Computed values

Calculations on KSnAs (space group P6_3mc) ((10-10) plane strained biaxially by -2%) with SCAN yield a hole eff. mass (directional harmonic avg.) of 0.325 m_0, an E_strained − E_unstrained of 4.899 meV atom⁻¹ and a mean biaxial stress (tension positive) of -1.244 GPa.
Calculations on MgHgZnCdS4 (space group Cm) with r2SCAN meta-GGA yield a hole eff. mass (directional harmonic avg.) of 0.376 m_0.